DFT results

Crystal, Symmetry, Method, Volume [Å³/atom]
monoclinic ThPt₆B₂, C2/m, r2SCAN, 15.8